Computed values

We ran DFT-r2SCAN on the H-containing (011) twin boundary of NiSi (structure type MnP, H in interstitial positions) (1.51 at/nm² of solute) (remark: not checked against measurements) and found that its E_seg at the most stable site vs. the same site type in bulk NiSi (negative if bound) is -0.12 eV.